Task: estimate the r2SCAN result for Y4SnAsS2 (No. 10) (using the Y4SnSbS2 cell parameters).
Answer: density of states within about 0.2 eV of the Fermi level 0.271 states/eV per atom, shear modulus (Hill average) 43.26 GPa, Young's modulus (Hill average) 105.1 GPa, Poisson's ratio (Hill average) 0.214, longitudinal speed of sound in a polycrystal 4.892 km/s and transverse speed of sound in a polycrystal 2.950 km/s